DFT results

Crystal; Space group; Case; Theory; Remark; Result
AlIn7As3Sb5; P3m1; B_Al, 1/4 substitution; r²SCAN+D3(BJ); doubtful: it includes the strain energy of another functional's geometry; substitution energy 3.45 eV
Sc4As3Se; Pm-3m; O_i⁰, 32-atom simulation cell, with respect to the elemental phases; DFT (PBEsol); -; defect formation energy -2.05 eV
BiAuPd2; Fm-3m; (110)-oriented surface, 7.0 Å thick film; r²SCAN+SOC; -; work function 4.60 eV
Sc5PSe4; I4/m; (100)-oriented surface, 4.3 Å thick film; hybrid DFT (HSE06); -; calculated band gap 0.00 eV
Cs2TaF2Br4; C2/m; (110) surface, 18.3 Å film; r²SCAN+rVV10+SOC; -; density of states within about 0.2 eV of the Fermi level 0.525 states/eV per atom
V4C2PS; P-6m2; B_C, 1/8 substitution; DFT (LDA); doubtful: it includes the strain energy of another functional's geometry; substitution energy 0.04 eV
U2Ni2In; P4/mbm; Al substituting for In, 1 in 6; DFT (r2SCAN); doubtful: the average over energy may be far from the value at the Fermi level itself, and can even change the other way; spin polarisation near the Fermi level 46.38 %
Fe2Co3; -; (0001) film, about 10 Å thick ({111} on the underlying cubic axes), with Ru for the outermost Fe; DFT (PBEsol); -; calculated band gap 0.00 eV
LiAuS2; C2/m; (100) surface, 16.8 Å film; DFT (PBEsol); -; surface energy 0.24 J/m2
Ag2LaSrGe2; P-3m1; -; DFT (PBEsol); -; "lattice constant a 4.531 Å; lattice constant c 8.037 Å"
ditantalum pentoxide; Cmmm; Fe_Ta, 1/8 substitution; WC; doubtful: it includes the strain energy of another functional's geometry; substitution energy 8.06 eV
CoScH3; Cmcm; (100)-oriented surface, 3.4 Å thick film; PBEsol+SOC; -; "largest spin moment on one atom 0.868 μB; largest orbital moment on one atom, in size 0.038 μB"
TiTa4NbC6; P3m1; neutral Ta vacancy (site 3 of 4), 48-atom cell, from the pure elements; MS-B86bl; doubtful: it includes the strain energy of another functional's geometry; defect formation energy 3.90 eV
PoBiBr; P3m1; sheet, 2 layers; MS0; doubtful; electron affinity 3.83 eV
Li4HF3; Pm-3m; V_F⁰, 32-atom simulation cell, with respect to the elemental phases; PBEsol+D3(BJ); -; defect formation energy 7.47 eV
Ga2Zn2Pt2Mg; R-3m; Mg_Ga⁰, 28-site supercell; DFT (PBEsol); -; density of states within about 0.4 eV of the Fermi level 0.270 states/eV per atom